Computed values

## WSeS in C2/m, sheet, 1 layer
r2SCAN+D3(BJ) results
electron affinity: 3.74 eV

## P$_2$W in #12, (100) surface, 11.2 Å thin film
optB88-vdW results
remark: doubtful: it includes the strain energy of another functional's geometry
surface energy γ: 1.71 J m-2

## Al$_2$In$_3$P$_3$Sb$_2$ in #8
DFT (PBEsol) results
E$_{mix}$ (ref. In$_5$P$_3$Sb$_2$ and Al$_5$P$_3$Sb$_2$, both Cm): 9.743 meV atom⁻¹

## tetragonal S$_2$Si in #122, neutral S self-interstitial, S-rich environment, 24 atoms per supercell
PBE+D3(BJ) results
remark: doubtful: it includes the strain energy of another functional's geometry
formation energy: 1.23 eV

## rock-salt ClCs, (110) surface, 7.3 Å thin film
HSE06 hybrid DFT results
calculated E$_{gap}$: 5.10 eV
measured: bulk ClCs (Pm-3m): band gap 8.2 eV

## As$_2$GePb in #8, two-dimensional structure, 1 layer thick
MACE-MPA-0+D3(BJ) (machine-learned potential) results
enthalpy of formation: 0.30 eV/atom

## LaMo$_6$S$_8$ in #148
r2SCAN+SOC results
remark: doubtful
average DOS within approximately ±0.4 eV of the Fermi level: 0.291 states/eV per atom

## GaInSSe in #156, two-dimensional structure, 2-layer
PET-OMat-S+D3(BJ) (machine-learned potential) results
cleaving energy: 0.29 J m-2

## C in #227, neutral vacancy, 54-atom supercell
DFT-LDA results
calculated widest DOS gap near the Fermi level E$_F$: 2.083 eV
calculated energy separation between the highest filled and lowest empty states: 0.000 eV
measured: undoped C (diamond, Fd-3m): band gap 5.47 eV (300 K)

## CoTa2O6 in P42/mnm, (001) surface, 9.0 Å film
DFT (PBEsol) results
magnetic moment: 0.33 μB per atom

## AlGe$_{10}$Si in #1, far configuration
WC results
remark: doubtful: it includes the strain energy of another functional's geometry
pair interaction energy E$_{int}$ (negative values indicate attraction): 0.129 eV

## B$_2$C$_4$Li in #38, (010) surface, 7.9 Å thin film
DFT (PBEsol) results
average DOS within approximately ±0.2 eV of the Fermi level: 0.454 states/eV per atom